Compound & System & Theory & Remark & Result \\
\hline
the aqueous cleavage of the Si-O bond of Si(OH)2F-OSi(OH)3 (a cluster model of SiO2) by HF2⁻ & 4 further explicit waters, etchant at 1 mol/L, associative path & ωB97M-V/SMD//B3LYP-D4 & this method missed its lab check; the vibrations don't confirm a saddle & Gibbs free energy barrier at 25 °C (largest rise from the reactants or any preceding minimum) 32.4 kJ mol⁻¹; log10 of the per-bond transition state theory rate in s⁻¹ at 25 °C in 1 M etchant 7.1; common logarithm of the per-bond second-order rate constant k2 in L mol⁻¹ s⁻¹ (Eyring theory, 25 °C, infinite dilution) 7.6 \\
cleavage of the Si–N bond of the silicon nitride cluster model SiF3-NHSi(NH2)3 by HF in aqueous solution & 3 additional explicit waters, etchant concentration 1 mol/L, associative mechanism, alternative to the lowest-energy path located & r2SCAN-D4/SMD//B3LYP-D4 & this method missed its lab check; ωB97M-V's Si-N barriers are far below those from measured etch rates & Gibbs free energy barrier at 25 °C (largest rise from the reactants or any preceding minimum) 46.3 kJ mol⁻¹ \\
aqueous Al–As oxidation reaction between Br2 and the Al(OH)2(H2O)–AsH2 molecular cluster model of AlAs & with 3 more explicit water molecules and 1 mol dm⁻³ etchant, oxidation in more than one step, not the most favourable route found & LC-ωPBE-D3(BJ)/SMD//B3LYP-D4 & this method missed its lab check; rough, as a constrained structure stands in for a saddle; the metal has fewer neighbors than in many solids, so may react far more easily than its film; the metal may hold too few waters; ωB97M-V's barriers on metals are below measured ones & Gibbs free energy barrier at 25 °C (largest rise from the reactants or any preceding minimum) 1.3 kJ mol⁻¹ \\
Si–N bond-breaking reaction of Si(NHSiH3)(NH2)2-NH2 (a cluster representing silicon nitride) with F⁻ and NH4⁺ in water & extra explicit H2O: 3, etchant: 1 mol/L, preassociated, mechanism: associative & r2SCAN-D4/SMD//B3LYP-D4 & this method missed its lab check; ωB97M-V's Si-N barriers are far below those from measured etch rates & Gibbs free energy barrier at 25 °C (largest rise from the reactants or any preceding minimum) 36.3 kJ mol⁻¹; log10(k_Eyring/s⁻¹) per bond at 25 °C with 1 mol/L pre-associated etchant 6.4 \\
Si–N bond cleavage by H3PO4 together with H3O⁺ in the silicon nitride cluster model Si(NH2)(OH)2-NH2 in aqueous solution & extra explicit H2O: 3, etchant: 1 mol/L, preassociated, mechanism: associative & ωB97M-V/SMD//B3LYP-D4 & this method missed its lab check; ωB97M-V's Si-N barriers are far below those from measured etch rates & Gibbs free energy barrier at 25 °C (largest rise from the reactants or any preceding minimum) 34.0 kJ mol⁻¹; log10(k_Eyring/s⁻¹) per bond at 25 °C with 1 mol/L pre-associated etchant 6.8 \\
the aqueous cleavage of the Sn-O bond of Sn(OH)3-OSn(OH)3 (a cluster model of SnO2) by HF & 6 further explicit waters, etchant at 1 mol/L, an alternative to the lowest path found, a path on which the metal first binds the new group & ωB97M-V/C-PCM//B3LYP-D4 & this method missed its lab check; the metal has fewer neighbors than in many solids, so may react far more easily than its film; the metal may hold too few waters; ωB97M-V's barriers on metals are below measured ones; forms with a further bridge, which can be much lower, were left out & Gibbs free energy barrier at 25 °C (largest rise from the reactants or any preceding minimum) 58.6 kJ mol⁻¹ \\
the aqueous cleavage of the Si-N bond of SiF3-N(SiH3)2 (a cluster model of silicon nitride) by HF2⁻ & no further explicit waters, etchant at 1 mol/L, associative path & LC-ωPBE-D3(BJ)/SMD//B3LYP-D4 & this method missed its lab check; with so few waters the barrier may be far off; ωB97M-V's Si-N barriers are far below those from measured etch rates & Gibbs free energy barrier at 25 °C (largest rise from the reactants or any preceding minimum) 49.0 kJ mol⁻¹; log10 of the per-bond transition state theory rate in s⁻¹ at 25 °C in 1 M etchant 4.2 \\
reaction of the SiGe model cluster SiH2(OH)-GeH3 with HF2⁻ and NH4⁺ in water that breaks the Si–Ge bond & extra explicit H2O: 3, etchant: 1 mol/L, preassociated, mechanism: associative & LC-ωPBE-D3(BJ)/SMD//B3LYP-D4 & this method missed its lab check; ωB97M-V's barriers for Ge and SiGe are far above those from measured etch rates & Gibbs free energy barrier at 25 °C (largest rise from the reactants or any preceding minimum) 70.0 kJ mol⁻¹; log10(k_Eyring/s⁻¹) per bond at 25 °C with 1 mol/L pre-associated etchant 0.5 \\
H3PO4 attack on a WO2(OH)-OWO2OH cluster representing WO3 with W–O bond rupture in aqueous medium & no further explicit waters, etchant at 1 mol/L, an alternative to the lowest path found, a path on which the metal first binds the new group & PBE0-D3(BJ)/SMD//B3LYP-D4 & this method missed its lab check; the metal has fewer neighbors than in many solids, so may react far more easily than its film; the metal may hold too few waters; ωB97M-V's barriers on metals are below measured ones; forms with a further bridge, which can be much lower, were left out & Gibbs free energy barrier at 25 °C (largest rise from the reactants or any preceding minimum) 33.1 kJ mol⁻¹ \\
the aqueous cleavage of the Si-N bond of SiF3-NHSiH3 (a cluster model of silicon nitride) by water & 2 further explicit waters, in pure water, associative path & DLPNO-CCSD(T)/CBS//B3LYP-D4 plus ωB97M-V/SMD solvation & this method missed its lab check; ωB97M-V's Si-N barriers are far below those from measured etch rates & Gibbs free energy barrier at 25 °C (largest rise from the reactants or any preceding minimum) 53.7 kJ mol⁻¹; base-10 logarithm of the per-bond Eyring rate (s⁻¹) in neat water at 25 °C 3.4 \\